First-principles data

With r²SCAN, we obtain for cubic Ag6AsPO8 (P23) a lattice constant a of 6.083 Å, a density of 6.502 g/cm³ and a mean distance to the nearest neighbour of 1.899 Å. With GGA-PBEsol, we obtain for a sheet of Sn2SSe (+0.8% uniaxial strain in its plane, at right angles to a shortest lattice vector) an electron affinity of 3.54 eV. Calculations on tetragonal SnInPt (P-4m2) with WC (remark: doubtful: it includes the strain energy of another functional's geometry) yield a formation energy of -0.43 eV per atom. With r²SCAN+rVV10, we obtain for 1T-FeI2 a lattice constant a of 4.001 Å, a lattice constant c of 6.729 Å, a density of 5.511 g/cm³, a mean distance to the nearest neighbour of 2.816 Å, a shortest distance from I to its first shell of neighbours of 2.816 Å and a longest distance from I to its first shell of neighbours of 2.816 Å. When FeI2 (P-3m1) is measured, a = 4.04, c = 6.75 Å (CdI2 type) and the density is 5.315 g/cm³. With AM05, we obtain for hexagonal CdAg3 (P63/mmc) (uniaxial [0001] strain of +1.5%) a density of states within about 0.2 eV of the Fermi level of 0.232 states/eV per atom. Calculations on cubic Fe (Fm-3m) with CHGNet 0.3.0 (machine-learned potential) yield an elastic constant C11 of 30.45 GPa, an elastic constant C12 of 51.86 GPa and an elastic constant C44 of 67.41 GPa. With r²SCAN, we obtain for tetragonal ordered Ta0.75Nb0.25Ru (I4/mmm) (at a pressure of 16 GPa) a density of states within about 0.2 eV of the Fermi level of 0.774 states/eV per atom. With rev-vdW-DF2, we obtain for monoclinic PtZrSe4 (P21/m) a formation energy of -0.84 eV per atom. With r²SCAN, we obtain for monoclinic MnCaSiO5 (C2/c) a largest spin moment on one atom of 2.850 μB. With GW (G0W0@PBE), we obtain for tetragonal HfO2 (P42/nmc) (at a pressure of 15 GPa) a computed band gap of 6.08 eV. Experiment gives HfO2 (phase not stated) at ambient pressure a band gap of 5.65 eV (indirect). With r²SCAN, we obtain for rhombohedral FeBiO3 (R3m) (at a pressure of 2.5 GPa) (remark: doubtful) a net magnetic moment of 0.84 μB per atom. In experiments on FeBiO3 (perovskite), the saturation moment per atom is 0.01 μB (in a saturating field, 5 K, weak ferromagnetism of canted antiferromagnet, epitaxial film, SQUID magnetometry). With GGA-PBEsol, we obtain for monoclinic GaAl2In3P3As3 (Cm) a computed smallest direct gap of 0.941 eV. With MACE-MPA-0 (machine-learned potential), we obtain for monoclinic CdZnMg4O6 (Pm) a volume of 10.4 Å³ per atom. Calculations on cubic Te (Pm-3m) ((110) in-plane biaxial strain of -1.5%) with GGA-PBEsol (remark: doubtful) yield an energy relative to the unstrained cell of 4.113 meV/atom. Calculations on tetragonal VHf3O8 (P-4m2) (at a pressure of 6 GPa) with GGA-PBEsol yield a volume of 10.1 Å³ per atom. Calculations on trigonal V3MnLi2O8 (P31c) with r²SCAN yield a net magnetic moment of 0.57 μB per atom.